First-principles data

Formula  Symmetry  Functional  Bulk modulus [GPa]
cubic TiW2Re  F-43m, #216  DFT (r2SCAN)  285
trigonal PbSi2O6  P-31m, #162  DFT (r2SCAN)  217
cubic Li2NiCuH6  Fm-3m, #225  DFT (r2SCAN)  84
tetragonal CoNi2  I4/mmm, #139  DFT (r2SCAN)  224
tetragonal CaOs4B4  P42/n, #86  DFT (r2SCAN)  255
monoclinic Sm3O3(AsO4)  P21/c, #14  DFT (r2SCAN)  118
hexagonal Ti4SnC3  P63/mmc, #194  DFT (PBEsol)  189
rhombohedral Tl4GaSi3Te9  R-3m, #166  r2SCAN+rVV10  15